PBEsol predicts that WCo8 (001) [I4/mmm, no. 139] (3.5 Å film) has a work function of 4.75 eV.
SCAN+rVV10 predicts that CoPt3 [Pm-3m] (remark: doubtful: it includes the strain energy of another functional's geometry) has a ΔE_f of -0.12 eV atom⁻¹.
HSE06 predicts that Ag2GeS2Se (100) [Cmc21, no. 36] (5.9 Å film) has a surface energy γ of 0.15 J/m².
PBEsol predicts that Cr substituting for Si in tetragonal SiS2 [I-42d] (1 in 8) has a ΔE_sub of 1.93 eV.
TASK gives LiBaBi (100) [P4/nmm, no. 129] (14.9 Å film) a calculated E_g of 1.73 eV.
vdW-DF3-opt1 gives a Pb_Ga center in ordered IrIn0.5Ga0.5 [P4/mmm, no. 123] (1 in 8) a DOS within ~0.4 eV of E_F of 0.336 states/eV per atom.
PBEsol predicts that Hf3ZrGaSi [C2, no. 5] has a bulk modulus K of 133 GPa.
SevenNet-0 (machine-learned potential) gives Ti3IrO (110) [Cmcm, no. 63] (5.7 Å film) (remark: doubtful: the cells may differ in a second way, such as a distortion that only some of them made, so their differences needn't come from the stated change) a surface energy γ of 1.65 J/m².
r2SCAN predicts that ordered Ta0.5Nb1.5Ru3 [Amm2, no. 38] has a DOS within ~0.4 eV of E_F of 0.646 states/eV per atom and a Ta2Ru3–Nb2Ru3 mixing energy (I4/mmm endmembers as reference) of -0.102 meV atom⁻¹.
r2SCAN gives a V_Rh^{0} center in YbRhIn5 [P4/mmm, no. 123] (28-atom cell) a mean outward NN displacement Δr around the defect of -0.053 Å and a displacement d_max of the most displaced host atom of 0.053 Å.
HSE06 predicts that Ba8Ca (100) [I4/mmm, no. 139] (19.1 Å film) has a DOS within ~0.2 eV of E_F of 1.323 states/eV per atom.
r2SCAN gives Sr2PtAuAl12 [I4/mmm, no. 139] a mass density of 4.580 g/cm³, a nearest-neighbor distance averaged over all atoms of 2.668 Å, a unit cell dimension a of 6.137 Å, a c-axis length of 17.16 Å, an average distance from Pt to its 8 nearest neighbors of 2.560 Å and an average distance from Au to its 8 nearest neighbors of 2.634 Å.
rev-vdW-DF2 gives an ultrathin sheet of PdSnSe4 an ionization energy of 5.69 eV.
r²SCAN+SOC gives an Al_Sn center (6-fold site) in PdNiAu2Sn4 [P2/m, no. 10] (1 in 16) (remark: doubtful: it includes the strain energy of another functional's geometry) a ΔE_sub of -0.27 eV.
HSE06 gives RuWO5 (100) [Pmma, no. 51] (7.7 Å film) (remark: doubtful: it includes the strain energy of another functional's geometry) a surface energy γ of 0.90 J/m².
vdW-DF-cx gives MnFe2Ni [P3m1] a DOS within ~0.2 eV of E_F of 1.544 states/eV per atom, a ⟨v_F⟩ of 1.873 10⁵ m/s, a spin polarization near the Fermi level of -37.30 % and a highest spin magnetic moment among all atomic sites of 2.817 Bohr magnetons.
PBEsol predicts that a B_i^{0} center in LaMnSiN [P4/nmm, no. 129] (32-atom cell) has a DOS within ~0.4 eV of E_F of 0.457 states/eV per atom, a spin polarization near the Fermi level of 23.39 %, a net μ_spin per cell of 9.041 Bohr magnetons and a highest spin magnetic moment among all atomic sites of 1.522 Bohr magnetons.
SG4 gives a (10-10) film of MgCu3Zn2 (about 11 Å thick, with Pt for the outermost Cu) a work function of 4.40 eV.
Experimentally, undoped ZnGa2Se4 (phase not stated) has a band gap of 2.2 eV (298 K, approximate value). SCAN+rVV10 gives a Cd_Zn center in ZnGa2Se4 [P-42m, no. 111] (16.7% Cd) a calculated max. energy gap near E_F of 1.490 eV and a calculated E_LUMO − E_HOMO of 1.490 eV.
LDA gives Mg3Si2 (100) [P43212, no. 96] (7.8 Å film) a DOS within ~0.2 eV of E_F of 0.236 states/eV per atom.
r2SCAN predicts that an Ag_Zn center (site 1 of 3) in Ca2Zn3Al [Cm, no. 8] (8.33% Ag) has a unit cell dimension a of 10.48 Å, a lattice parameter b of 4.524 Å, a c-axis length of 7.348 Å, an average bond length at the dopant site (10 nearest neighbors) of 3.019 Å and a relative variation of the volume per atom of 0.559 %.
HSE06 predicts that Au6In2BiSb3 [Pm, no. 6] has a calculated E_g of 0.00 eV.
HSE06 predicts that Ir2MnTe6 (010) [C2/m, no. 12] (7.9 Å film) (remark: doubtful: it includes the strain energy of another functional's geometry) has a surface energy γ of 0.75 J/m².
r²SCAN+SOC predicts that CdSnBi2 (110) [I-42d, no. 122] (9.5 Å film) (remark: doubtful: it includes the strain energy of another functional's geometry) has a surface energy γ of 0.33 J/m².